Simulation summary

## monoclinic Si13As9 in P2/m
r2SCAN results
compression modulus: 22 GPa

## WOs3 in P63/mmc
r2SCAN results
compression modulus: 399 GPa

## rock-salt SnP in Fm-3m
r2SCAN results
compression modulus: 82 GPa

## orthorhombic SnBiPS in Pmn21
r²SCAN+rVV10 results
compression modulus: 30 GPa